Task: estimate the r2SCAN meta-GGA result for CoAlO3(01-12) surface (R32) (NM calculation).
Answer: γ_surf 1.94 J/m^2

Task: estimate the r2SCAN meta-GGA result for WPt3(201) surface (Pmmn).
Answer: γ_surf 2.16 J/m^2